Computed values

We ran DFT (PBEsol) on the (11-20) surface plane of InBP$_2$ (P3m1, #156) (3.6 Å thick) and found that its IP is 5.30 eV.
When the (001) surface plane of SrSeO$_4$ (P2$_1$/c, #14) (10.4 Å thick) is calculated with hybrid DFT (HSE06), the IP is 8.62 eV.
We ran DFT (PBEsol) on the (100) surface plane of InAl$_2$NP$_2$ (I-4m2, #119) (5.6 Å thick) and found that its IP is 4.71 eV.
When the (11-20) surface of Mg2Zn3S3Te2 (R3m) (4.1 Å film) is calculated with HSEsol, the IP is 6.61 eV.
We ran mBEEF on the (100) surface plane of In$_4$GaNAs$_4$ (I-4, #82) (18.2 Å thick) and found that its IP is 5.30 eV.
When a 2D form of CrPO$_5$ (P4/n, #85) (layer count 1) is calculated with HISS, the IP is 9.90 eV.
We ran hybrid DFT (HSE06) on the (010) surface plane of barium tin oxide (BaSnO$_3$) (C2/c, #15) (10.4 Å thick) and found that its IP is 5.05 eV. As measured, BaSnO3 (Pm-3m) has an ionisation energy of 7.01 eV.
We ran HISS on the (110) surface of AgCl (P42/mnm) (22.5 Å film) (remark: doubtful: the cells may differ in a second way, such as a distortion that only some of them made, so their differences needn't come from the stated change) and found that its IP is 7.41 eV. When AgCl (Fm-3m) is measured, the ionisation energy is 6 eV (photoemission threshold).
We ran HSE12s on the (100) surface plane of hafnium oxide (HfO$_2$) (Pmn2$_1$, #31) (3.4 Å thick) and found that its IP is 8.53 eV.
We ran r²SCAN+D4 on the (110) surface of Sr2AgBi (Fm-3m) (11.2 Å film) and found that its IP is 2.95 eV.
We ran r²SCAN+D3(BJ)+SOC on the (010) surface of SnBiSe3 (P21/m) (8.1 Å film) and found that its IP is 5.16 eV.
When a 2D form of hafnium tin platinum selenide (Hf$_2$Sn$_2$PtSe$_{10}$) is calculated with DFT (r2SCAN), the IP is 6.03 eV.
We ran r²SCAN+rVV10 on a 2D form of ordered Sn$_{0.5}$Ge$_{0.5}$S$_{0.5}$Se$_{0.5}$ (P2$_1$/m, #11) (layer count 1) and found that its IP is 4.94 eV.
We ran HSEsol on phosphorus substituting for selenium (P$_\text{Se}$) (site 1 of 2) in a sheet of ZrSe$_2$I$_2$ (1/12 substitution) and found that its IP is 5.93 eV.
When the (11-20) surface plane of rubidium cobalt bismuth chloride (RbCoBiCl$_6$) (P312, #149) (6.7 Å thick) is calculated with DFT (r2SCAN), the IP is 6.53 eV.
When the (110) surface plane of lithium uranium oxide (Li$_4$UO$_5$) (I4/m, #87) (4.7 Å thick) is calculated with sX-LDA, the IP is 6.51 eV.
When the (100) surface plane of lead tin telluride (PbSn$_2$Te$_3$) (Immm, #71) (4.5 Å thick) is calculated with HSEsol+SOC, the IP is 4.83 eV.
We ran DFT-LDA on the (11-20) surface plane of Al$_2$BP$_2$As (P3m1, #156) (7.4 Å thick) and found that its IP is 5.54 eV.
When the (110) surface plane of lead tin sulfide (Pb$_4$SnS$_5$) (I4/m, #87) (19.7 Å thick) is calculated with DFT (r2SCAN), the IP is 4.10 eV.
We ran DFT (PBEsol) on the (110) surface plane of zinc bromide (ZnBr$_2$) (I-42d, #122) (6.1 Å thick) and found that its IP is 6.98 eV.
We ran r²SCAN+D4 on a 2D form of Ag$_2$CdP$_2$S$_6$ and found that its IP is 6.33 eV.
When the (110) surface of NaCoF3 (Cmcm) (11.4 Å film) is calculated with hybrid DFT (HSE06), the IP is 6.80 eV.
We ran DFT (r2SCAN) on the (001) surface plane of alpha-CsReO$_4$ (I4$_1$/amd, #141) (11.0 Å thick) and found that its IP is 7.72 eV.
We ran DFT-LDA on the (010) surface plane of ordered Mg$_{0.5}$Cd$_{0.5}$S (Cm, #8) (6.1 Å thick) and found that its IP is 5.96 eV.
We ran r²SCAN+rVV10 on the (11-20) surface plane of calcium magnesium sulfide (Ca$_2$MgS$_3$) (P-3m1, #164) (9.7 Å thick) and found that its IP is 4.67 eV.
We ran DFT-LDA on the (100) surface plane of ordered GaP$_{0.75}$Sb$_{0.25}$ (I-42m, #121) (14.0 Å thick) and found that its IP is 4.87 eV.
When the (100) surface plane of Sr$_3$SeTe$_2$ (Immm, #71) (9.1 Å thick) is calculated with mTASK, the IP is 4.29 eV.
When the (100) surface plane of ordered Mg$_{0.25}$Zn$_{0.75}$O (I4/mmm, #139) (10.6 Å thick) is calculated with DFT (r2SCAN), the IP is 4.93 eV.
When the (010) surface plane of LiLa$_2$O$_3$H (Immm, #71) (3.7 Å thick) is calculated with hybrid DFT (HSE06), the IP is 5.35 eV.
When a 2D form of vanadium molybdenum niobium sulfide (VMoNbS$_6$) (Cm, #8) (layer count 1) is calculated with r²SCAN+D3(BJ), the IP is 6.01 eV.
When a 2D form of HgPH$_3$ (P2$_1$/m, #11) (2-layer) is calculated with r²SCAN+rVV10, the IP is 5.13 eV.
When the (11-20) surface plane of cesium rhodium selenide (CsRhSe$_2$) (P-3m1, #164) (9.7 Å thick) is calculated with DFT (r2SCAN), the IP is 3.05 eV.